Calculated properties

Task: estimate the PBEsol at r2SCAN's lattice result for a complex of P replacing Si and Ti replacing Si in β-Si3N4 (q = 0, point group C1).
Answer: shortest P–N bond length at the defect 1.591 Å

Task: estimate the DFT (r2SCAN) result for Ca on Ga's site next to P on N's site in wurtzite GaN [P63mc] (charge +1, C1 symmetry).
Answer: d(P–N) at the defect 1.819 Å and total spin moment m_spin 0 μ_B

Q: What does HSE06 at r2SCAN's lattice give for a complex of N replacing O and P replacing Si in zircon-type HfSiO4 (defect charge -2, Cs point symmetry)?
A: The d(P–N) at the defect is 1.566 Å.